## ZnLu₂O₄ (Fd-3m)
DFT (r2SCAN) results
K/G: 2.00
longitudinal elastic wave velocity (v_l): 5.31 km s⁻¹
shear wave velocity: 2.91 km s⁻¹
average acoustic velocity: 3.24 km s⁻¹
θ_D: 406 K
minimum lattice contribution to the thermal conductivity: 1.1 W/(m·K)

## RbCsGeI₄ (I4mm)
hybrid DFT (HSE06) results
calculated E_g: 1.31 eV